Within r²SCAN, L10 NiPt is found to have an atomic volume of 13 Å³ per atom.
W2Ti2Si3Ge [Pmm2] (+1% biaxial strain in the (010) plane) was studied in GGA-PBEsol, where its DOS near EF (about ±0.2 eV) equals 0.431 states/eV per atom, its E_strained − E_unstrained equals 2.236 meV atom⁻¹ and its mean in-plane stress σ∥ (positive = tensile) equals 2.449 GPa.